amorphous InGaZnO₄ (a-InGaZnO₄), O atom (of a hydroxyl; neighbours Zn at 1.94 Å (which has 4 O), In at 2.15 Å (5 O), In at 2.30 Å (5 O); H at 1.016 Å; 1.02 Å from the defect) at interstitial H (charge +1; as a hydroxyl; nearest metals In at 2.5 Å, Ga at 2.5 Å, Zn at 2.5 Å, In at 2.5 Å and In at 3.0 Å), 1 eV broadening, energy scale calibrated to ZnO's measured peak | r²SCAN with a full core hole (remark: such values missed their lab check; a learned potential made the glass) | rising-edge energy at 0.25 Mb in the O K-edge absorption spectrum: 533.44 eV | centroid energy of the O K-edge absorption spectrum between 528 and 548 eV: 539.69 eV | 1st peak energy in O K-XANES (of 2 peaks): 536.7 eV | photon energy of O K-edge absorption peak 2 of 2: 540.0 eV
amorphous mixed oxide of indium, gallium and zinc in the atomic proportions 5:1:6, O atom (neighbours Zn at 2.01 Å (which has 4 O), In at 2.14 Å (5 O), In at 2.23 Å (5 O), In at 2.32 Å (6 O)), defect-free, quenched sample 4, 1 eV broadening, energy scale calibrated to ZnO's measured peak | r²SCAN with a full core hole (remark: such values missed their lab check; a learned potential made the glass) | rising-edge energy at 0.25 Mb in the O K-edge absorption spectrum: 531.41 eV | centroid energy of the O K-edge absorption spectrum between 528 and 548 eV: 538.09 eV | 1st peak energy in O K-XANES (of 2 peaks): 533.5 eV | photon energy of O K-edge absorption peak 2 of 2: 538.0 eV
amorphous In-Ga-Zn oxide (In:Ga:Zn = 1:1:4), O atom (neighbours Ga at 1.87 Å (which has 4 O), Zn at 2.01 Å (5 O), Zn at 2.02 Å (4 O), Zn at 2.09 Å (4 O)), defect-free, quenched sample 3, 1 eV broadening, energy scale calibrated to ZnO's measured peak | LAK with a full core hole on r²SCAN geometries (remark: such values missed their lab check; a learned potential made the glass) | rising-edge energy at 0.25 Mb in the O K-edge absorption spectrum: 532.45 eV | centroid energy of the O K-edge absorption spectrum between 528 and 548 eV: 538.64 eV | 1st peak energy in O K-XANES (of 3 peaks): 534.4 eV | photon energy of O K-edge absorption peak 2 of 3: 539.2 eV | energy of the 3rd of 3 peaks in the O K-edge XAS spectrum: 542.4 eV
amorphous mixed oxide of indium, gallium and zinc in the atomic proportions 2:1:2, O atom (neighbours Zn at 2.00 Å (which has 4 O), In at 2.13 Å (6 O), In at 2.13 Å (6 O), In at 2.61 Å (6 O)), defect-free, quenched sample 3, 1 eV broadening, energy scale calibrated to ZnO's measured peak | r²SCAN with a full core hole (remark: such values missed their lab check; a learned potential made the glass) | rising-edge energy at 0.25 Mb in the O K-edge absorption spectrum: 531.36 eV | centroid energy of the O K-edge absorption spectrum between 528 and 548 eV: 538.25 eV | 1st peak energy in O K-XANES (of 3 peaks): 532.8 eV | photon energy of O K-edge absorption peak 2 of 3: 537.7 eV | energy of the 3rd of 3 peaks in the O K-edge XAS spectrum: 539.6 eV
amorphous mixed oxide of indium, gallium and zinc in the atomic proportions 10:1:1, O atom (neighbours In at 2.04 Å (which has 5 O), In at 2.08 Å (6 O), In at 2.09 Å (5 O)), defect-free, quenched sample 4, 1 eV broadening, energy scale calibrated to ZnO's measured peak | r²SCAN with a full core hole (remark: such values missed their lab check; a learned potential made the glass) | rising-edge energy at 0.25 Mb in the O K-edge absorption spectrum: 531.39 eV | centroid energy of the O K-edge absorption spectrum between 528 and 548 eV: 538.75 eV | 1st peak energy in O K-XANES (of 5 peaks): 533.1 eV | photon energy of O K-edge absorption peak 2 of 5: 535.2 eV | energy of the 3rd of 5 peaks in the O K-edge XAS spectrum: 538.4 eV | position of the 4th of 5 absorption peaks at the O K edge: 540.8 eV
amorphous indium zinc oxide with an atomic In:Zn ratio of 1:3, O atom (neighbours Zn at 1.94 Å (which has 4 O), Zn at 1.98 Å (4 O), Zn at 1.99 Å (5 O), Zn at 2.15 Å (4 O); 3.55 Å from the defect) at an O vacancy (charge 0; the missing O was bonded to 4 Zn; nearest metals Zn at 1.5 Å, Zn at 1.9 Å, Zn at 2.2 Å, Zn at 2.3 Å and Zn at 3.3 Å), 1 eV broadening, energy scale calibrated to ZnO's measured peak | r²SCAN with half a core hole (remark: such values missed their lab check; a learned potential made the glass; includes a lasting rearrangement of the glass) | rising-edge energy at 0.25 Mb in the O K-edge absorption spectrum: 531.61 eV | centroid energy of the O K-edge absorption spectrum between 528 and 548 eV: 538.54 eV | 1st peak energy in O K-XANES (of 2 peaks): 534.4 eV | photon energy of O K-edge absorption peak 2 of 2: 537.6 eV
amorphous In-Ga-Zn oxide (In:Ga:Zn = 3:1:2), O atom (of a hydroxyl; neighbours Zn at 2.07 Å (which has 4 O), In at 2.12 Å (5 O); H at 0.981 Å; 0.98 Å from the defect) at interstitial H (charge +1; as a hydroxyl; nearest metals Zn at 2.4 Å, In at 2.7 Å, In at 2.7 Å, In at 2.7 Å and Ga at 3.4 Å), 1 eV broadening, energy scale calibrated to ZnO's measured peak | r²SCAN with a full core hole (remark: such values missed their lab check; a learned potential made the glass) | rising-edge energy at 0.25 Mb in the O K-edge absorption spectrum: 533.00 eV | centroid energy of the O K-edge absorption spectrum between 528 and 548 eV: 539.23 eV | 1st peak energy in O K-XANES (of 2 peaks): 538.2 eV | photon energy of O K-edge absorption peak 2 of 2: 541.4 eV
amorphous indium gallium oxide with an atomic In:Ga ratio of 1:1, O atom (of a hydroxyl; neighbours Ga at 1.94 Å (which has 5 O), In at 2.18 Å (6 O), In at 2.54 Å (6 O); H at 1.022 Å; 1.02 Å from the defect) at interstitial H (charge +1; as a hydroxyl; nearest metals Ga at 2.4 Å, Ga at 2.5 Å, In at 2.5 Å, In at 2.6 Å and Ga at 3.1 Å), 1 eV broadening, energy scale calibrated to ZnO's measured peak | LAK with a full core hole on r²SCAN geometries (remark: such values missed their lab check; a learned potential made the glass) | rising-edge energy at 0.25 Mb in the O K-edge absorption spectrum: 533.61 eV | centroid energy of the O K-edge absorption spectrum between 528 and 548 eV: 539.82 eV | 1st peak energy in O K-XANES (of 2 peaks): 535.6 eV | photon energy of O K-edge absorption peak 2 of 2: 540.7 eV